AlAs, Ca dopant on an Al site, chemical potentials referenced to the elemental phases
functional: r²SCAN with HSE06 band edges
remark: not checked against measurements
formation energy with Fermi level in mid gap: 0.56 eV
most stable charge with Fermi level in mid gap: -1 e

cubic Y$_{2}$O$_{3}$, vanadium dopant on an Y site, 24d Wyckoff site with 6 oxygen neighbors, average site–O distance 2.28 Å
functional: HSE06
remark: this method missed its lab check on levels
emission width at 300 K (electron capture at charge +1): 0.79 eV

single Mo atom on freestanding GaS monolayer with one S vacancy in the top S layer
functional: r²SCAN+rVV10
remark: not checked against measurements; a trap on the path costs more to leave; from below, a trap on the path costs more to leave; assumes that the spin changes freely
barrier to pass through the sheet from where it lands (from above): 2.17 eV
barrier to pass through the sheet from where it lands (from below): 0.70 eV

the gas-phase dissociative ionization e⁻ + SiMe2(NHMe) → SiMe(NHMe) + CH3⁺ + 2 e⁻
functional: ωB97M-V//ωB97X-D3(BJ)
remark: not checked against measurements
thermochemical threshold energy at 0 K: 11.64 eV

first transition state in the aqueous cleavage of the Si-O bond of Si(OSiH3)3-OH (a cluster model of SiO2) by HF with acetic acid, 3 further explicit waters, etchant at 1 mol/L, its parts already together, associative path; at this point: Si-F forms and H transfer
functional: ωB97M-V/SMD//B3LYP-D4
Si-O Wiberg bond order (bond to the leaving group): 0.71
intrinsic atomic orbital charge on the central Si: 1.90 e
intrinsic atomic orbital charge on the leaving O: -0.86 e
Si-F Wiberg bond order (forming bond): 0.19

InGaZnO$_{4}$ in the amorphous phase, Ga atom (bonded to 4 O; 3.75 Å from the defect) at an O vacancy (charge +2; the missing O was bonded to 1 In and 3 Zn; nearest metals Zn at 2.2 Å, In at 2.2 Å, Zn at 2.4 Å, Zn at 2.5 Å and Zn at 3.3 Å)
functional: r2SCAN
remark: such values missed their lab check; a learned potential made the glass
quadrupole coupling C_Q of ⁷¹Ga: -7.6 MHz
field-gradient asymmetry η: 0.84

free-standing (001) slab of monoclinic (P21/c) Hf$_{0.5}$Zr$_{0.5}$O$_{2}$ with 8 cation layers, layered Hf/Zr ordering, 2 adsorbed H$_{2}$O per face, 27 Å² surface cell
functional: HSE06 on r²SCAN+rVV10 geometries
remark: not checked against measurements; sensitive to the arrangement of H; the k-mesh can miss a band edge
ionisation energy (face with the higher vacuum level): 7.21 eV
ionisation energy (face with the lower vacuum level): 6.91 eV
electron affinity (face with the higher vacuum level): 1.82 eV
electron affinity (face with the lower vacuum level): 1.51 eV
calculated band gap (counting any surface states): 5.4 eV

single Ni atom on Se-deficient freestanding monolayer 1H-MoSe$_{2}$, one Se atom removed from the top surface
functional: RPBE on r²SCAN+rVV10 geometries
remark: not checked against measurements
barrier to pass through the sheet from where it lands (from above): 2.82 eV
barrier to pass through the sheet from where it lands (from below): 1.42 eV

CH2CHOH adsorbed on W(110)
functional: rev-vdW-DF2
shortest bond from adsorbate C to surface W: 2.17 Å
shortest bond from adsorbate H to surface W: 2.06 Å
shortest bond from adsorbate O to surface W: 2.27 Å
longest C-H bond length within the adsorbate: 1.16 Å
C-C bond length within the adsorbate: 1.51 Å
C-O bond length within the adsorbate: 1.48 Å

bare Mo(110), reaction MoO2Cl2 → MoO2Cl* + Cl* at a full inhibitor layer of benzaldehyde (bound by benzaldehyde → C7H5O* + ½ H2; 2.0 per nm²), less one molecule per cell,, 1.54 nm² cell, gas at 10 Pa
functional: transition-state theory on optB88-vdW//r²SCAN+rVV10
remark: not checked against measurements; an upper limit; with estimated vibrations
log10 of the reaction probability per collision (400 °C): 0.0

a-In–Ga–Zn–O with cation ratio In:Ga:Zn = 1:2:1, O atom (bonded to 2 In, 1 Ga and 1 Zn at 1.99 to 2.22 Å), defect-free, melt-quenched sample 4
functional: r2SCAN
remark: such values missed their lab check; a learned potential made the glass
quadrupole coupling C_Q of ¹⁷O: -2.00 MHz
field-gradient asymmetry η: 0.59

prereaction complex for gas-phase formation of CoH(SiHCl$_{2}$)(CO)$_{3}$ from Co(CO)$_{3}$ and SiH$_{2}$Cl$_{2}$ by oxidative addition (OA), spin doublet
functional: ωB97M-V//ωB97X-D3(BJ)
remark: not checked against measurements
enthalpy at 298 K relative to the separated reactants: -37.8 kJ/mol

the third intermediate in the aqueous cleavage of the Si-O bond of SiF3-OB(OH)3⁻ (a cluster model of borosilicate glass) by water, 3 further explicit waters, in pure water, associative path; at this point: adduct
functional: B3LYP-D4/C-PCM
Si-O distance (bond to the leaving group): 1.852 Å

dissociative electron capture by gaseous RuO$_{2}$I to give RuO$_{2}$⁻ and atomic iodine
functional: B2GP-PLYP-D3(BJ)//ωB97X-D3(BJ)
remark: not checked against measurements
thermochemical threshold energy at 0 K: 0.40 eV

surface reaction AlI$_{4}$* → AlI$_{3}$* + I* on the Al-terminated γ-TiAl(110) surface
functional: rev-vdW-DF2
remark: a reactant or product has no intact minimum
Al-I distance in the transition state (breaking bond): 3.23 Å
magnitude of the transition state's imaginary frequency (rigid slab): 31 cm-1
net Bader charge on the adsorbate in the transition state: -1.86 e
zero-point correction to the forward barrier: 0.00 eV

gas-phase reaction Ru(C6H6)(chd) + Si(O)(OSiH3)3 → Ru(cyclo[CH2CHCHCHCHCH])(C6H6) + Si(OH)(OSiH3)3, second reactant: a molecular model of a non-bridging oxygen, which is an Si-O radical; surface modeled: silica; chd: 1,3-cyclohexadiene
functional: r²SCAN-D4//ωB97X-D3(BJ)
remark: not checked against measurements
reaction enthalpy at 298 K: -146.8 kJ/mol

ZrCl4 adsorbed on hydroxylated rutile SnO2(110), with 4.7 terminal OH and 4.7 bridging OH per nm², coverage 0.78 per nm², intact
functional: r²SCAN+rVV10
shortest bond from adsorbate Zr to surface O: 2.22 Å
shortest hydrogen bond (O-H···Cl, from the surface's H to the acceptor): 2.04 Å
largest change in Zr-Cl bond length on adsorption: 0.209 Å

homogeneous gas-phase protolytic reaction between B(CH$_{3}$)$_{3}$ and HCl producing BCl(CH$_{3}$)$_{2}$ and CH$_{4}$
functional: CCSD(T)//ωB97X-D3(BJ)
remark: the same calculation in ωB97M-V missed its lab check on activation energies
activation enthalpy at 298 K (from separated reactants, singlet path): 79.6 kJ/mol

free-standing (-101) slab of monoclinic (P21/c) HfO$_{2}$ with 10 cation layers, uncovered surfaces
functional: r²SCAN+rVV10
remark: not checked against measurements; the k-mesh can miss a band edge
electron affinity (from the bulk band edge, mean of both faces): 2.44 eV

sinoite (Si$_{2}$N$_{2}$O), Fe dopant on a Si site, charge -1, spin 5/2, about C1 symmetry, nucleus: O with 1 Si at 1.58 Å and 1 Fe at 1.82 Å, 1.82 Å from the atom with the most spin
functional: PBEsol on HSE06 geometries
isotropic ¹⁷O hyperfine coupling a: -13.4 MHz
axial ¹⁷O hyperfine coupling b (A∥ = a + 2b): -1.61 MHz
quadrupole coupling eQVzz/h of ¹⁷O: -2.66 MHz
net spin on the atom (in its Voronoi cell): 0.217 electrons

Cl substituting for Si at the Σ3 (111)[1-10] symmetric tilt grain boundary in fluorite NiSi2, one solute atom per 0.88 nm²
functional: RPBE
remark: not checked against measurements
Rice-Wang change in the work of separation per solute atom (negative if embrittling) (solute at its most stable site on either fracture surface): -1.86 eV

beta-Ga2O3 (C2/m), C on O's site next to a vacancy of O, charge +2, on the O site with 4 Ga at 1.87 to 2.08 Å and the O site with 3 Ga at 1.84 to 1.94 Å, atom: Ga with 4 O at 1.88 to 2.19 Å and 1 C at 1.97 Å, 2.0 Å from the defect
functional: r2SCAN
Bader charge of Ga (ground state): 1.73 e
change in the Bader charge of Ga (from the perfect crystal): -0.27 e

sphalerite-structure GaN:(Ca,Ta) with 16.7 at.% Ca and 8.33 at.% Ta relative to all cations, cell and ions relaxed to zero stress, single Ga$_{36}$Ca$_{8}$Ta$_{4}$N$_{48}$ SQS cell
functional: r²SCAN+rVV10
remark: not checked against measurements
energy relative to the wurtzite phase: 89.3 meV per formula unit

wurtzite AlN with Zn on 8.33% of the cation sites and Si on 8.33% of the cation sites, (0001) film at -1% biaxial strain, one quasi-random Al40Zn4Si4N48 cell, uniform polarization reversal through the layered hexagonal structure
functional: PBEsol
remark: the same calculation in r2SCAN+rVV10 missed its lab check; real films switch at far lower fields
intrinsic coercive field from the path's steepest slope (forward): 39.6 MV/cm
intrinsic coercive field from the path's steepest slope (backward): 40.1 MV/cm

reaction TaH2Cp2* → TaH2(Cp)* + (Cp)* on Si-terminated TaSi2(10-12)
functional: harmonic transition-state theory on r²SCAN+rVV10//rev-vdW-DF2
remark: the same calculation in rev-vdW-DF2 missed its lab check on barriers; the surface itself rearranges; the barrier may be far too high, as the path may not begin at the reactant's lowest pose
log10 of the backward rate constant in s⁻¹ (300 °C, per site at unit coverages): -7.2

gas-phase dissociative electron attachment e⁻ + MoCl(OMe) → Mo(OMe) + Cl⁻
functional: CCSD(T)//ωB97X-D3(BJ)
remark: not checked against measurements
thermochemical threshold energy at 0 K: 0.80 eV

CH$_{2}$–CH$_{2}$ bond cleavage in gas-phase C$_{2}$H$_{4}$, parent molecule: ethylene
functional: B2GP-PLYP-D3(BJ)//ωB97X-D3(BJ)
remark: not checked against measurements
bond dissociation energy at 0 K: 7.33 eV

additional potassium atom in the amorphous GeO$_{2}$ matrix, charge state +1, E$_{F}$ at midgap, averaged over the lowest-energy site of each cell
functional: DD-PBE0 on r²SCAN geometries
remark: not checked against measurements; a learned potential made the glass
solution energy (against a free K atom): -5.05 eV

monoclinic HfO$_{2}$, space group P21/c, doped with chromium (6.25% of cation sites) and containing 1.56% compensating oxygen vacancies, cell and ions relaxed to zero stress, single Hf$_{30}$Cr$_{2}$O$_{63}$ SQS cell
functional: r²SCAN+rVV10
remark: not checked against measurements
shortest edge of the pseudocubic cell: 5.090 Å
middle edge of the pseudocubic cell: 5.149 Å
longest edge of the pseudocubic cell: 5.277 Å

fluorinated hexagonal La2O3(0001), with 15.0 F per nm²
functional: r²SCAN+rVV10
remark: one of several forms of this termination; the surface is metastable, as it has a lower form; a thin slab's edges, which may be those of its other face
valence band maximum relative to the vacuum level: -6.81 eV
conduction band minimum relative to the vacuum level: -2.62 eV

MoSi$_{2}$ (I4/mmm, no. 139), (102) slab, outer planes as cut: Si/Mo/Si/Si at depths of 0.0/0.4/0.9/1.2 Å, axes: 3.2 × 3.2 × 7.9 Å
functional: r²SCAN+rVV10//rev-vdW-DF2
remark: not checked against measurements
surface energy: 2.7 J/m²

t-phase Hf$_{0.5}$Zr$_{0.5}$O$_{2}$ (space group P42/nmc) with 6.25 cation% Ge, film constrained in plane to the (111) net of the polar phase, biaxially strained by +1%, own lowest-energy orientation, alloy modeled by one Hf$_{15}$Zr$_{15}$Ge$_{2}$O$_{64}$ SQS
functional: PBEsol
remark: the same calculation in r2SCAN+rVV10 missed its lab check; the tetragonal cell is distorted, and is tetragonal only on average
mean static permittivity (at fixed strain): 36.5
static permittivity normal to the film (at fixed strain, with its fourfold axis at about 55° to the film's normal): 35.7
lowest principal static permittivity (at fixed strain): 20.4
middle principal static permittivity (at fixed strain): 42.3
highest principal static permittivity (at fixed strain): 46.7